Computed values

We ran HISS on zirconium at the hafnium position (site 3 of 3) in Hf5In (P4/mmm) (1/20 substitution) and found that its DOS within ~0.4 eV of E_F is 0.692 states/eV per atom.
We ran PET-MAD-S 1.6 (machine-learned potential) on the (0001) surface of Pt7Au2 (P-31m) (20.6 Å film) and found that its surface energy σ is 1.54 J m⁻².
When a neutral palladium vacancy defect (site 1 of 6) in Pd15AuIn4 (P4/mmm) (cell size N_atoms = 40) is calculated with DFT-PBEsol, the DOS within ~0.4 eV of E_F is 0.789 states/eV per atom.
We ran PET-OMat-S (machine-learned potential) on AlBN2 (P-4m2) and found that its V/N is 8.1 Å³ per atom.
We ran r2SCAN+rVV10 on ZrGe2O6(11-20) (P-31m) (9.8 Å thick film) and found that its VBM depth below vacuum is 7.88 eV.
We ran DFT-PBEsol on zirconium at the titanium position (13-fold site) in Ti4MnAu3 (P4/mmm) (doped with 6.25% zirconium) (remark: doubtful) and found that its total spin moment m_s of the cell is 5.197 μB.
When TiMo2S5Se (Cm) is calculated with HSE06+D3(BJ), the calculated band gap E_g is 0.40 eV.
When Au4In2Sb (R-3m) is calculated with DFT-HSE06 (remark: doubtful: it includes the strain energy of another functional's geometry), the heat of formation is -0.03 eV per atom.
We ran DFT-HSE06 on Cd substituting for Si in FeB-type TiSi (Pnma) (1 in 16) and found that its DOS within ~0.4 eV of E_F is 0.336 states/eV per atom.
We ran r2SCAN+SOC on the (010) surface of Pd5Au4Ag2 (P-1) (14.5 Å film) and found that its work function φ is 4.99 eV.
When NaTl3Cu4Te2O12 (C2/m) is calculated with PBE0 (remark: not the ground state), the calculated maximum gap around the Fermi energy is 3.580 eV, the calculated occupied-unoccupied gap is 3.580 eV and the largest local magnetic moment (spin contribution) is 0.742 μB.
We ran DFT-PBEsol on AlSeO4F (P-1) and found that its calculated maximum gap around the Fermi energy is 3.519 eV and its calculated occupied-unoccupied gap is 3.519 eV.
When a neutral cobalt vacancy defect (site 2 of 5) in Co5NiAg2 (Cm) (cell size N_atoms = 24) is calculated with DFT-PBEsol, the mean radial displacement of the defect's first coordination shell (positive outward) is -0.034 Å and the largest atomic shift in the host crystal is 0.122 Å.
When TaAu2 (Cmmm) is calculated with DFT-PBEsol, the Debye temperature (elastic) is 256.0 K.
We ran GAM on CuAgAl2S2Te2 (P1) and found that its electron effective mass m* is 0.17 m₀.
We ran DFT-HSE06 on a neutral arsenic vacancy defect (site 1 of 2) in K2As3 (Fmmm) (cell size N_atoms = 30) and found that its calculated occupied-unoccupied gap is 0.378 eV, its total spin moment m_s of the cell is 1 μB and its largest local magnetic moment (spin contribution) is 0.166 μB.
When BaCuBSe3 (C2/m) is calculated with HISS+SOC, the calculated band gap E_g is 2.13 eV.
When Al substituting for Zn in HfIr2Zn (Fm-3m) (1 in 8) is calculated with DFT-PBEsol (remark: doubtful), the DOS within ~0.4 eV of E_F is 0.407 states/eV per atom.
We ran DFT-r2SCAN on FePt6 (Immm) (remark: doubtful: it includes the strain energy of another functional's geometry) and found that its heat of formation is -0.13 eV per atom.
When HfTi5In6(0 0 1) (Immm) (6.3 Å thick film) is calculated with DFT-HSE06, the calculated band gap E_g is 0.00 eV.
When manganese at the palladium position in CsCl-type PdAl (1/16 substitution) is calculated with DFT-PBEsol, the DOS within ~0.4 eV of E_F is 0.367 states/eV per atom.
When ScRhCuSi2 (I-4m2) is calculated with AM05, the DOS within ~0.2 eV of E_F is 0.631 states/eV per atom.
We ran PBEsol+DMFT on Nb substituting for Si in CdI2-type SiS2 (P-3m1) (11.1% Nb) and found that its long-time d-shell moment in the paramagnet (maximum over sites) is 0.599 μB and its max. instantaneous d moment is 1.679 μB.
We ran DFT-r2SCAN on the (001) surface of La5Pt2 (C2/c) (10.8 Å film) and found that its mean nearest-neighbour (NN) spacing is 2.895 Å, its film thickness measured between the outermost atomic centers is 9.443 Å and its shortest interatomic distance is 2.779 Å.